Computed values

rhombohedral Ga5N4As (space group R3m) / PET-OMat-S (machine-learned potential) / energy of formation -0.3 eV per atom
Tl2InScF6 (space group Fm-3m) / GGA-PBEsol / volume 18 Å³ per atom